DFT results

crystal  system  theory  remark  energy change on moving the solute from a substitutional site in bulk Mo to the segregation site [eV]
Ar at the Σ17 (530)[001] symmetric tilt grain boundary in bcc Mo  substituting for Mo 1.4 Å from the boundary plane, one solute atom per 0.87 nm²  DFT (r2SCAN)  this method missed its lab check  -2.03